Calculated properties

| formula | symmetry | system | theory | remark | highest optical phonon frequency at Γ [cm^-1] |
|---|---|---|---|---|---|
| ZrSn3S8 | R-3m | - | rVV10 | without LO-TO splitting | 315 |
| tetragonal Ba₂AgAu₄As₃ | P4̄m2, tetragonal | using the Ba₂AgAu₄Sb₃ cell parameters | PBEsol | without LO-TO splitting | 143 |
| tetragonal KCoO₂ | P4/nmm, tetragonal | (001)-plane biaxial strain: -2% | r²SCAN | not the ground state; without LO-TO splitting | 778 |
| rhombohedral Cd₄MgSe₅ | R3̄m, rhombohedral | - | PBEsol | without LO-TO splitting | 265 |